At the r²SCAN level, the $\mathrm{Ir_{In}}$ defect in bixbyite indium oxide (In site with O coordination number 6 and average bond distance 2.18 Å, supercell moment 2 μB for charge +2, 1 μB for charge +1) shows a mass-weighted displacement ΔQ between the charge states (+2/+1) of 1.49 amu^½ Å and a largest displacement of an atom between the charge states (+2/+1) of 0.11 Å. According to r²SCAN+rVV10//rev-vdW-DF2, the reaction 1/2 [Cu(iPr-amd)]2(g) + [Al(CH3)2Cl]2(g) → Cu(s) + Al(iPr-amd)Cl2(g) + Al(CH3)3(g) + CH3(g) (iPr-amd: N,N'-diisopropylacetamidinate) (remark: this method missed its lab check, putting depositions too far uphill) has an electronic reaction energy of 0.85 eV, a reaction free energy with each gas at 1 bar (200 °C) of -0.50 eV, a reaction free energy with each gas at 1 bar (300 °C) of -0.75 eV and a reaction free energy with each gas at 1 bar (400 °C) of -1.00 eV. According to HSE06 on r²SCAN+rVV10 geometries, polar o-HfO$_2$ with 12.5% of the cations replaced by Al and 3.12% of the O sites left vacant as compensation (Hf$_{28}$Al$_4$O$_{62}$ SQS supercell, one configuration, matched to the polar phase's (001) plane at 0% biaxial strain, own lowest-energy orientation) (remark: not checked against measurements; a more distorted form of the stress-free polar phase is lower) has an energy relative to the polar Pca21 film of 0.0 meV per formula unit. At the r²SCAN-D4//rev-vdW-DF2 level, solid C10H20ClN2Sb (SMILES CC(C)(C)[N]1C=C[N](C(C)(C)C)[Sb]1[Cl]) (molecular crystal, space group Pbca, 8 formula units per primitive cell) (remark: the same calculation in rev-vdW-DF2 missed its lab check on differences between like compounds; the crystal's bond lengths may be wrong, to judge by measurements; the molecule's bonding changes as it leaves the crystal) shows a static sublimation energy (no vibrations) of 104.4 kJ/mol, a sublimation enthalpy at 298 K of 98.9 kJ/mol and a D4 dispersion part of the static sublimation energy of 60.8 kJ/mol. At the rev-vdW-DF2//r²SCAN+rVV10 level, the reaction Cu(CO)* + Br* → Cu vacancy + CuBr(CO)(g) at a top Cu atom (originally bonded to 3 Br) on CuBr(110) (1.78 nm² cell) (remark: not checked against measurements; the whole slab distorted, so it may not be the real surface) shows a desorption energy of the etch product of 1.36 eV. According to r²SCAN on r²SCAN+rVV10 geometries, a C atom (in C7H9Mn; bonded to 2 H and 2 C) of the adsorbed product of the step Si-H* + Mn(EtCp)2 → Si-Mn(EtCp)* + EtCpH on H/Si(100)-(2×1) (1 ML, one H per dimer atom) (adsorbed at a surface density of 0.85 × 10¹⁴ per cm²) (remark: the product may have lower forms) has a Bader charge of C (ground state) of 0.07 e, a Bader charge of C (with the core hole, counting its charge) of -1.08 e and an adsorbate's gain of Bader electrons with the core hole (which overstates the charge transfer) of 0.16. According to rev-vdW-DF2, the band of the umbrella of CH3 bonded to Si (one mode per cell) at the reacting site after the step SiH3CH3(g) → SiH2CH3* + H* (at the two atoms of one dimer (bare Si and bare Si)) on bare Si$_{0.5}$Ge$_{0.5}$(001)-2×1 (cell area 2.5 nm²) (remark: not checked against measurements; the product may have lower forms) has an infrared intensity (per cell, field normal to the surface) of 0.5 km/mol. At the rev-vdW-DF2 level, a bilayer of GaSe-type Ga2SeTe (Se-Ga-Ga-Te from the bottom) on SnSe2 in AbC BccB stacking (sites lettered from the bottom, anions in capitals, strained to a common lattice) (remark: not checked against measurements; rough, as the gap is nearly or fully closed) shows an electrostatic potential step (vacuum above minus below) of 528.1 mV, an interlayer shear mode of rigid layers of 13.2 cm-1 and an interlayer breathing mode of rigid layers of 25.2 cm-1. At the r²SCAN+rVV10 level, the reaction Si-O + HCl → Si-Cl + H-O of one molecule with one Si-O bond in amorphous SiOCN with 11% H (modelled as Si40O40N18C10H14) (lowest found in a search over such bonds) (remark: this method missed its lab check on reaction energies; the glass is a bond-switching model) shows a reaction energy (from the free gas and the empty glass, negative if favourable) of -0.39 eV. At the RPBE on r²SCAN geometries level, interstitially incorporated Au in amorphous Ta$_{50}$C$_{25}$N$_{25}$ (atom relaxed after insertion at the largest voids, unweighted mean over sites) (remark: the same calculation in r2SCAN missed its lab check; a learned potential made the glass; other atoms move most in some hops; an estimate, as the glass settled further at some sites; single hops understate the barrier to diffusion) shows a solution energy at the easiest hop's saddle (against bulk Au) of 3.49 eV. According to r²SCAN+rVV10, Ca on Al's site in In3AlAs4 (space group P-43m) (an ordered alloy) (remark: this charge state isn't settled) has a distance from the Ca atom to its nearest neighbour, As (charge 0) of 2.80 Å and a displacement of the Ca atom from the lattice site (charge 0) of 0.45 Å. At the transition-state theory on PBEsol with r²SCAN+rVV10's prefactor level, an adsorbed Fe monomer at a type-B step (triangular microfacet) on Au(111) (remark: the same calculation in r2SCAN+rVV10 missed its lab check on barriers) shows a rate per path of descending the step by a hop (25 °C) of 530 s⁻¹, a rate per path of descending the step by a hop (100 °C) of 49000 s⁻¹, a rate per path of descending the step by a hop (250 °C) of 8.5e+06 s⁻¹ and a rate per path of descending the step by a hop (400 °C) of 1.5e+08 s⁻¹. At the r²SCAN+rVV10 level, the reaction NH3(g) → NH2* + H* (dissociative adsorption) at two neighbouring top atoms (bare C and bare C) on (111) surface of diamond covered with hydrogen except at the reaction site (0.88 nm² surface cell) (remark: its electronic state is in doubt) shows a Bader charge of the reacting N atom at the transition state of -0.90 e and a Bader charge of the reacting H atom at the transition state of 0.23 e. At the ωB97M-V/C-PCM//B3LYP-D4 level, the aqueous oxidation of the Si-Ge bond of SiF3-Ge(SiH3)3 (a cluster model of SiGe) by peracetic acid (3 further explicit waters, etchant at 1 mol/L, multistep oxidation) (remark: this method missed its lab check; the change with temperature is unreliable; ωB97M-V's barriers for Ge and SiGe are far above those from measured etch rates) shows a log10 of the Eyring rate per bond in s⁻¹ (80 °C, 1 mol/L of etchant) of 1.7. According to DD-PBE0 on HSE06 geometries, the $\mathrm{Ge_{Al}}$-$\mathrm{Zr_{Al}}$ associate in alpha-alumina (space group R$\bar{3}$c, no. 167) (charge +1, spin 1/2, about C3 symmetry, nucleus: Al with 6 O at 1.82 to 2.03 Å, 3.76 Å from the atom with the most spin, mean of 3 alike) (remark: this charge is never the stable one; the isotropic part lacks core polarization) has an isotropic ²⁷Al hyperfine coupling a of 7.50 MHz and an axial ²⁷Al hyperfine coupling b (A∥ = a + 2b) of 0.92 MHz. According to r²SCAN, an H atom (neighbours Ga at 1.66 Å (which has 4 O), Zn at 1.70 Å (4 O); nearest O at 2.46 and 2.56 Å) at an O vacancy holding two H (charge 0; as two H on metals; the missing O was bonded to 2 In, 1 Ga and 1 Zn; nearest metals In at 2.0 Å, In at 2.2 Å, Ga at 2.3 Å, Zn at 2.8 Å and Ga at 3.3 Å) in amorphous multicomponent oxide with In, Ga and Zn cations in a mole ratio of 3:1:2 (remark: such values missed their lab check, which had only other elements; a learned potential made the glass; includes a lasting rearrangement of the glass) has a quadrupole coupling C_Q of ²H of 0.085 MHz and a field-gradient asymmetry η of 0.15.